ωB97M-V/SMD//B3LYP-D4 predicts that the aqueous cleavage of the Sc-O bond of Sc(OH)F(H2O)-OSc(OH)2(H2O) (a cluster model of Sc2O3) by HF with H3O⁺ (3 further explicit waters, etchant at 1 mol/L, its parts already together, a path on which the metal first binds the new group) (remark: this method missed its lab check; includes the metal's uptake of water; the metal may hold too few waters; forms with a further bridge, which can be much lower, were left out) has a Gibbs energy of the reactant complex relative to the separated reactants (25 °C) of -177.4 kJ/mol. r2SCAN-D4/SMD//B3LYP-D4 predicts that the wet-etch step in which HCl in water breaks the Cd-Se bond of the CdSe cluster model Cd(OH)(H₂O)₂-SeH (3 additional explicit water molecules, 1 M preassociated etchant, incoming ligand binds to the metal first) (remark: this method missed its lab check; includes the metal's uptake of water; the metal may hold too few waters) has a Gibbs energy of the reactant complex relative to the separated reactants (25 °C) of -71.4 kJ/mol, a Gibbs energy of the first transition state relative to the separated reactants (Cd-Cl forms and Cd-O breaks, 25 °C) of -59.9 kJ/mol, a Gibbs energy of the intermediate relative to the separated reactants (with the bond whole and a new group other than water on the metal, 25 °C) of -84.7 kJ/mol, a Gibbs energy of the second transition state relative to the separated reactants (Cd-Se breaks, 25 °C) of -34.4 kJ/mol and a Gibbs energy of the product complex relative to the separated reactants (25 °C) of -42.6 kJ/mol. ωB97M-V/SMD//B3LYP-D4 predicts that the aqueous oxidation of the Si-H bond of Si-H on the dimer of a nine-atom cage cut from Si(100) and capped with H (a cluster model of silicon) by H2O2 with NH3 (3 additional explicit water molecules, 1 M preassociated etchant, stepwise oxidation) (remark: this method missed its lab check) has a Gibbs energy of the reactant complex relative to the separated reactants (25 °C) of 26.9 kJ/mol, a Gibbs energy of the first transition state relative to the separated reactants (Si-O forms, 25 °C) of 65.7 kJ/mol, a Gibbs energy of the intermediate relative to the separated reactants (adduct, 25 °C) of 53.2 kJ/mol and a Gibbs energy of the product complex relative to the separated reactants (25 °C) of -377.8 kJ/mol. PBE0-D3(BJ)/SMD//B3LYP-D4 gives the aqueous cleavage of the Si-N bond of Si(NH2)F2-N(SiH3)2 (a cluster model of silicon nitride) by water (helped by NH3) (3 further explicit waters, etchant at 1 mol/L, associative path) (remark: this method missed its lab check) a Gibbs energy of the reactant complex relative to the separated reactants (25 °C) of 27.9 kJ/mol, a Gibbs energy of the first transition state relative to the separated reactants (Si-O forms, 25 °C) of 34.3 kJ/mol, a Gibbs energy of the first intermediate relative to the separated reactants (adduct, 25 °C) of 29.0 kJ/mol, a Gibbs energy of the second intermediate relative to the separated reactants (adduct, 25 °C) of -17.1 kJ/mol, a Gibbs energy of the third transition state relative to the separated reactants (H transfer, 25 °C) of -12.9 kJ/mol and a Gibbs energy of the third intermediate relative to the separated reactants (adduct, 25 °C) of -17.8 kJ/mol. r2SCAN-D4/SMD//B3LYP-D4 gives the aqueous cleavage of the Si-O bond of Si(OH)₃-OCH₃ (a cluster model of deposited SiO₂) by H₃PO₄ (with 3 extra explicit water molecules and 1 M etchant, via an associative route) (remark: this method missed its lab check) a Gibbs energy of the reactant complex relative to the separated reactants (25 °C) of -0.4 kJ/mol, a Gibbs energy of the first intermediate relative to the separated reactants (adduct, 25 °C) of 40.4 kJ/mol, a Gibbs energy of the second transition state relative to the separated reactants (H transfer, 25 °C) of 54.6 kJ/mol, a Gibbs energy of the second intermediate relative to the separated reactants (adduct, 25 °C) of 39.6 kJ/mol and a Gibbs energy of the product complex relative to the separated reactants (25 °C) of 1.2 kJ/mol. LC-ωPBE-D3(BJ)/SMD//B3LYP-D4 predicts that the wet-chemical oxidation of silicon by an aqueous NH₃/H₂O₂ mixture as modeled at the Si-Si bond of the SiH(OH)₂-SiH₃ cluster (3 additional explicit water molecules, 1 M preassociated etchant, stepwise oxidation) (remark: this method missed its lab check) has a Gibbs energy of the reactant complex relative to the separated reactants (25 °C) of 21.4 kJ/mol, a Gibbs energy of the first transition state relative to the separated reactants (Si-O forms, 25 °C) of 46.6 kJ/mol, a Gibbs energy of the intermediate relative to the separated reactants (adduct, 25 °C) of 34.2 kJ/mol, a Gibbs energy of the second transition state relative to the separated reactants (Si-O forms, Si-Si breaks, O-O breaks and 2 H transfers, 25 °C) of 65.1 kJ/mol and a Gibbs energy of the product complex relative to the separated reactants (25 °C) of -524.3 kJ/mol. r2SCAN-D4/SMD//B3LYP-D4 gives the Si–N bond-breaking reaction between OH⁻ and a cluster mimicking silicon nitride (SiF₃-NHSi(NH₂)₃) under aqueous conditions (with 3 extra explicit water molecules and 1 M etchant, via an associative route) (remark: this method missed its lab check) a Gibbs energy of the reactant complex relative to the separated reactants (25 °C) of 15.4 kJ/mol, a Gibbs energy of the first transition state relative to the separated reactants (Si-O forms and H transfer, 25 °C) of 28.7 kJ/mol, a Gibbs energy of the first intermediate relative to the separated reactants (adduct, 25 °C) of -65.0 kJ/mol, a Gibbs energy of the second transition state relative to the separated reactants (H transfer, 25 °C) of -16.0 kJ/mol, a Gibbs energy of the second intermediate relative to the separated reactants (adduct, 25 °C) of -23.4 kJ/mol and a Gibbs energy of the third intermediate relative to the separated reactants (adduct, 25 °C) of -34.2 kJ/mol. r2SCAN-D4/SMD//B3LYP-D4 gives aqueous-phase Si–O bond scission in the SiO₂ cluster model Si(OSiH₃)(OH)F-OSiH₃ by HF in the presence of HCl (1 M pre-complexed etchant, +3 explicit H2O, associative route) (remark: this method missed its lab check) a Gibbs energy of the reactant complex relative to the separated reactants (25 °C) of 16.6 kJ/mol, a Gibbs energy of the first transition state relative to the separated reactants (Si-F forms and H transfer, 25 °C) of 48.4 kJ/mol, a Gibbs energy of the first intermediate relative to the separated reactants (adduct, 25 °C) of 36.5 kJ/mol, a Gibbs energy of the second intermediate relative to the separated reactants (adduct, 25 °C) of 36.3 kJ/mol, a Gibbs energy of the third transition state relative to the separated reactants (Si-O breaks, 25 °C) of 39.5 kJ/mol and a Gibbs energy of the product complex relative to the separated reactants (25 °C) of 12.2 kJ/mol.